First-principles data

With r2SCAN with semicore states, we obtain for an In atom (bonded to 6 O at 2.09 to 2.51 Å) in a-In-Zn-O (cation ratio In:Zn = 1:1) (defect-free quenched configuration #5) (remark: such values missed their lab check, which had only other elements; a learned potential made the glass) a C_Q (e²qQ/h) of ¹¹⁵In of 273 MHz.
With LAK on r2SCAN geometries, we obtain for an In atom (bonded to 5 O; 2.74 Å from the defect) at an O vacancy holding two H (charge +2; as one H on metal and a hydroxyl; the missing O was bonded to 3 In; nearest metals In at 2.0 Å, In at 2.1 Å, In at 2.3 Å, Zn at 3.4 Å and In at 3.6 Å) in a-In-Zn-O (cation ratio In:Zn = 5:1) (remark: such values missed their lab check, which had only other elements; a learned potential made the glass) a C_Q (e²qQ/h) of ¹¹⁵In of -131 MHz.
Calculations on an In atom (bonded to 6 O; to 5 O without the defect; 3.38 Å from the defect) at an O vacancy (charge +2; the missing O was bonded to 2 In, 1 Ga and 1 Zn; nearest metals In at 2.3 Å, In at 2.6 Å, Zn at 2.7 Å, Ga at 2.7 Å and In at 3.4 Å) in amorphous In-Ga-Zn oxide (In:Ga:Zn = 2:3:1) with HSE06 on r2SCAN geometries (remark: such values missed their lab check, which had only other elements; a learned potential made the glass) yield a C_Q (e²qQ/h) of ¹¹⁵In of 215 MHz.
With HSE06 on r2SCAN geometries, we obtain for an In atom (bonded to 6 O; 3.68 Å from the defect) at an O vacancy (charge 0; the missing O was bonded to 3 In; nearest metals In at 1.6 Å, In at 2.0 Å, In at 2.4 Å, Zn at 3.1 Å and In at 3.5 Å) in a-In-Zn-O (cation ratio In:Zn = 2:1) (remark: such values missed their lab check, which had only other elements; a learned potential made the glass) a C_Q (e²qQ/h) of ¹¹⁵In of -98 MHz.
Calculations on an In atom (bonded to 6 O at 2.07 to 2.48 Å) in amorphous In-Ga-Zn-O (In:Ga:Zn = 3:2:1) (defect-free quenched configuration #5) with r2SCAN with semicore states (remark: such values missed their lab check, which had only other elements; a learned potential made the glass) yield a C_Q (e²qQ/h) of ¹¹⁵In of 300 MHz.
Calculations on an In atom (bonded to 5 O at 2.09 to 2.17 Å) (the lower in coupling of 2 such) in amorphous In-Ga-Zn-O (In:Ga:Zn = 3:1:1) (defect-free quenched configuration #8) with LAK on r2SCAN geometries (remark: such values missed their lab check, which had only other elements; a learned potential made the glass) yield a C_Q (e²qQ/h) of ¹¹⁵In of 137 MHz.
With r2SCAN with semicore states, we obtain for an In atom (bonded to 5 O at 2.07 to 2.51 Å) in amorphous In-Zn oxide (In:Zn = 1:2) (defect-free, quenched sample 6) (remark: such values missed their lab check, which had only other elements; a learned potential made the glass) a C_Q (e²qQ/h) of ¹¹⁵In of -156 MHz.
Calculations on an In atom (bonded to 6 O; 2.68 Å from the defect) at interstitial H (charge -1; as a hydroxyl; nearest metals Ga at 2.5 Å, Ga at 2.5 Å, In at 2.6 Å, In at 2.7 Å and In at 2.8 Å) in amorphous In-Ga-Zn-O (In:Ga:Zn = 4:1:1) with LAK on r2SCAN geometries (remark: such values missed their lab check, which had only other elements; a learned potential made the glass; the structure isn't a minimum in HSE06; metals trap two of the electrons, and in HSE06 such forms are almost never as stable as charge +1) yield a C_Q (e²qQ/h) of ¹¹⁵In of -245 MHz.
Calculations on an In atom (bonded to 5 O; 3.26 Å from the defect) at an O vacancy holding one H (charge -1; as H on metal; the missing O was bonded to 1 In and 2 Zn; nearest metals Zn at 1.8 Å, Zn at 2.0 Å, In at 2.1 Å, In at 3.3 Å and Ga at 3.4 Å) in amorphous In-Ga-Zn-O (In:Ga:Zn = 3:1:2) with r2SCAN meta-GGA (remark: such values missed their lab check, which had only other elements; a learned potential made the glass; it may ionize in a larger cell; metals trap two of the electrons, and in HSE06 such forms are almost never as stable as charge +1) yield a C_Q (e²qQ/h) of ¹¹⁵In of -179 MHz and an EFG asymmetry parameter η of 0.21.
Calculations on an In atom (bonded to 6 O; to 5 O without the defect; 3.60 Å from the defect) at an O vacancy holding one H (charge +1; as H on metal; the missing O was bonded to 1 In and 2 Ga; nearest metals Ga at 1.9 Å, In at 2.1 Å, Ga at 2.4 Å, Zn at 2.8 Å and In at 3.6 Å) in amorphous In-Ga-Zn oxide (In:Ga:Zn = 1:2:1) with HSE06 on r2SCAN geometries (remark: such values missed their lab check, which had only other elements; a learned potential made the glass) yield a C_Q (e²qQ/h) of ¹¹⁵In of 358 MHz.
With LAK on r2SCAN geometries, we obtain for an In atom (bonded to 6 O at 2.11 to 2.32 Å) in a-In-Ga-O (cation ratio In:Ga = 2:1) (defect-free quenched configuration #4) (remark: such values missed their lab check, which had only other elements; a learned potential made the glass) a C_Q (e²qQ/h) of ¹¹⁵In of 201 MHz.
Calculations on an In atom (bonded to 6 O; 2.73 Å from the defect) (the higher in coupling of 2 such) at interstitial H (charge -1; as a hydroxyl; nearest metals In at 2.6 Å, In at 2.7 Å, In at 2.7 Å, In at 2.7 Å and In at 2.9 Å) in am-In<sub>2</sub>O<sub>3</sub> with r2SCAN meta-GGA (remark: such values missed their lab check, which had only other elements; a learned potential made the glass; it may ionize in a larger cell; metals trap two of the electrons, and in HSE06 such forms are almost never as stable as charge +1) yield a C_Q (e²qQ/h) of ¹¹⁵In of 197 MHz and an EFG asymmetry parameter η of 0.73.
With r2SCAN with semicore states, we obtain for an In atom (bonded to 6 O at 2.11 to 2.27 Å) in amorphous In-Ga oxide (In:Ga = 3:1) (defect-free, quenched sample 5) (remark: such values missed their lab check, which had only other elements; a learned potential made the glass) a C_Q (e²qQ/h) of ¹¹⁵In of 172 MHz.
Calculations on an In atom (bonded to 5 O; 3.62 Å from the defect) at an O vacancy (charge 0; the missing O was bonded to 3 In and 1 Ga; nearest metals Ga at 1.5 Å, In at 2.2 Å, In at 2.2 Å, In at 2.8 Å and In at 3.6 Å) in amorphous In-Ga-Zn-O (In:Ga:Zn = 10:1:1) with r2SCAN meta-GGA (remark: such values missed their lab check, which had only other elements; a learned potential made the glass; the structure isn't a minimum in HSE06; includes a lasting rearrangement of the glass) yield a C_Q (e²qQ/h) of ¹¹⁵In of 160 MHz and an EFG asymmetry parameter η of 0.69.
With r2SCAN with semicore states, we obtain for an In atom (bonded to 5 O at 2.08 to 2.25 Å) in amorphous In-Ga-Zn-O (In:Ga:Zn = 1:1:4) (defect-free quenched configuration #5) (remark: such values missed their lab check, which had only other elements; a learned potential made the glass) a C_Q (e²qQ/h) of ¹¹⁵In of 181 MHz.
Calculations on an In atom (bonded to 6 O at 2.09 to 2.40 Å) in amorphous In-Ga-Zn oxide (In:Ga:Zn = 5:1:6) (defect-free, quenched sample 6) with r2SCAN with semicore states (remark: such values missed their lab check, which had only other elements; a learned potential made the glass) yield a C_Q (e²qQ/h) of ¹¹⁵In of 166 MHz.